First-principles data

## gas-phase dissociative ionization e⁻ + Hdmae → dmae⁺ (rearranged) + H + 2 e⁻, parent molecule: 2-dimethylaminoethanol, dmae: 2-dimethylaminoethoxyl radical
ωB97M-V//ωB97X-D3(BJ) results
thermodynamic threshold energy at 0 K: 9.25 eV

## electron-impact ion-pair formation from gas-phase MgHCl giving MgH⁺ and Cl⁻
r²SCAN-D4//ωB97X-D3(BJ) results
remark: not checked against measurements
thermodynamic threshold energy at 0 K: 8.34 eV

## gas-phase electron-impact dissociative ionization SiF$_{2}$Cl + e⁻ → Cl⁺ + SiF$_{2}$ + 2e⁻
ωB97M-V//ωB97X-D3(BJ) results
remark: not checked against measurements
thermodynamic threshold energy at 0 K: 15.45 eV

## dissociative electron attachment to gas-phase CuCl(PH$_{3}$) giving Cu(PH$_{3}$)⁻ (a weakly bound complex of fragments) + Cl
PBE0-D3(BJ)//ωB97X-D3(BJ) results
remark: not checked against measurements
thermodynamic threshold energy at 0 K: 4.09 eV

## gas-phase dissociative ionization e⁻ + InMe(NEt2) → InMe + NEt2⁺ (rearranged) + 2 e⁻
B2GP-PLYP-D3(BJ)//ωB97X-D3(BJ) results
remark: not checked against measurements
thermodynamic threshold energy at 0 K: 6.14 eV

## dissociation of an isolated CoHCl$_{2}$ molecule into CoCl$_{2}$ and H⁻ upon capture of a free electron
r²SCAN-D4//ωB97X-D3(BJ) results
remark: not checked against measurements
thermodynamic threshold energy at 0 K: 0.89 eV

## gas-phase dissociative electron attachment e⁻ + InBr3(OMe2) → InBr3⁻ + Me2O
r²SCAN-D4//ωB97X-D3(BJ) results
remark: not checked against measurements
thermodynamic threshold energy at 0 K: -1.60 eV

## the gas-phase dissociative ionization e⁻ + GaMeCl → GaCl⁺ + CH3 + 2 e⁻
PBE0-D3(BJ)//ωB97X-D3(BJ) results
remark: not checked against measurements
thermodynamic threshold energy at 0 K: 10.71 eV